Calculated properties

| Formula | Symmetry | Case | Method | Result |
|---|---|---|---|---|
| Gd2Co2B3C | P1 | - | DFT-r2SCAN | density of states within about 0.2 eV of the Fermi level 0.433 states/eV per atom; spin polarisation near the Fermi level 17.57 %; largest spin moment on one atom 7.029 μB |
| As2PbSn | R3m | [11-20]–[1-100] shear strain: +2.4% | rVV10 | density of states within about 0.2 eV of the Fermi level 0.552 states/eV per atom; mean Fermi velocity 6.728 10⁵ m/s; energy relative to the unstrained cell 1.117 meV/atom; shear stress 0.534 GPa |
| B6LaY2 | R-3m | +3% (0001) biaxial strain | DFT-HSE06 | density of states within about 0.2 eV of the Fermi level 0.321 states/eV per atom |
| Cu6Pb | R-3m | - | DFT-PBEsol | density of states within about 0.2 eV of the Fermi level 0.297 states/eV per atom |
| Ag3NiPt2 | C2/m | - | DFT-PBEsol | density of states within about 0.2 eV of the Fermi level 0.616 states/eV per atom; shear modulus (Hill average) 58.91 GPa; Young's modulus (Hill average) 159.9 GPa; Poisson's ratio (Hill average) 0.357; longitudinal speed of sound in a polycrystal 4.299 km/s; transverse speed of sound in a polycrystal 2.027 km/s |
| CoFe3Ni3Pd | Imm2 | - | DFT-PBEsol | density of states within about 0.2 eV of the Fermi level 0.651 states/eV per atom; spin polarisation near the Fermi level -53.71 %; largest spin moment on one atom 2.757 μB |
| H4PbTi | R-3m | - | vdW-DF-cx | density of states within about 0.2 eV of the Fermi level 0.307 states/eV per atom |
| VMnPd6 | P4/mmm | - | PBEsol+SOC | density of states within about 0.2 eV of the Fermi level 0.622 states/eV per atom; largest spin moment on one atom 3.861 μB; largest orbital moment on one atom, in size 0.013 μB |
| β-Pt2Si | - | [1-100]–[11-20] shear strain: +4.5% | DFT-PBEsol | density of states within about 0.2 eV of the Fermi level 0.200 states/eV per atom; energy relative to the unstrained cell 2.255 meV/atom; shear stress 1.120 GPa |
| U2Mo | I4/mmm | - | PBEsol+D3(BJ)-ATM+SOC | density of states within about 0.2 eV of the Fermi level 2.299 states/eV per atom; mean Fermi velocity 2.024 10⁵ m/s |
| La3MgO | Pm-3m | under an applied pressure of 2 GPa | DFT-PBEsol | density of states within about 0.2 eV of the Fermi level 0.748 states/eV per atom |
| Ag3Cr | Pm-3m | - | TM | density of states within about 0.2 eV of the Fermi level 0.337 states/eV per atom; mean Fermi velocity 7.357 10⁵ m/s; spin polarisation near the Fermi level -20.95 %; largest spin moment on one atom 3.891 μB |
| Ti2Se | P63/mmc | on the lattice of Hf2Se | HSEsol | density of states within about 0.2 eV of the Fermi level 0.554 states/eV per atom |
| InBiS2 | R-3m | +1.6% biaxial strain in the (0001) plane | r2SCAN+rVV10 | density of states within about 0.2 eV of the Fermi level 0.140 states/eV per atom |
| Ge2RuZr2 | P4/mbm | - | LDA (VWN) | density of states within about 0.2 eV of the Fermi level 0.343 states/eV per atom |
| AlRu4Ti5 | P4/mmm | - | r2SCAN+rVV10 | density of states within about 0.2 eV of the Fermi level 0.486 states/eV per atom |